Simulation summary

## adsorbed O adatom on a free-standing single puckered layer of GeSe
hybrid DFT (HSE06) results
remark: the same atoms are lower as another defect; such sites, shapes and spins missed their lab check
shortest O–Ge interatomic distance at charge -2: 1.81 angstrom
height of oxygen above the surface atomic plane of the 2D layer (charge state -2): 0.99 angstrom
Bader charge on O (q = -2): -1.31 e

## cristobalite-like GeSe2 (I-42d), interstitial O
DD-RSH-CAM results
remark: the guest may have taken a host atom's site
distance between O and its nearest neighbor Ge in the 0 charge state: 1.77 angstrom

## GeAsSe (Pnna), oxygen-on-selenium substitution
hybrid DFT (HSE06) results
remark: this charge state isn't settled
distance between O and its nearest neighbor Ge in the 0 charge state: 1.80 angstrom
Δr(O) from the lattice site, q = 0: 0.72 angstrom
distance between O and its nearest neighbor Ge in the -2 charge state: 1.81 angstrom
Δr(O) from the lattice site, q = -2: 0.80 angstrom